DFT results

Within r2SCAN+rVV10, AlRhTe in No. 164 (spin polarization neglected) is found to have a density of 6.48 g/cm³, a cohesive energy of 4.34 eV/atom and a states at Fermi level of 0.883 per eV per atom.
Within r²SCAN, MgCoRh2 in Fm-3m is found to have a formation energy of -0.21 eV per atom.